Q: What does DFT-r2SCAN give for rhombohedral Mg$_{6}$RuZn$_{12}$ intermetallic (R$\bar{3}$, #148)?
A: The CIE 1976 lightness is 88, the a* is -1, the CIE 1976 b* coordinate is 2 and the C* (CIELAB color) is 2.